Simulation summary

formula  space group  theory  remark  KAgCdSe2–KAgCdS2 mixing energy (P2/c endmembers as reference) [meV/atom]
triclinic Cd2Ag2K2SeS3  P1, No. 1  hybrid DFT (HSE06)  doubtful: it includes the strain energy of another functional's geometry  1.206
triclinic CdAgKSeS  P-1, No. 2  r2SCAN+D4  doubtful: it includes the strain energy of another functional's geometry  -0.47